Simulation summary

Compound; Space group; Functional; Remark; ΔE_mix vs. P21/c TaNO and P21/c NbNO [meV per atom]
TaNb3N4O4; P1, No. 1; AM05; doubtful: it includes the strain energy of another functional's geometry; -0.162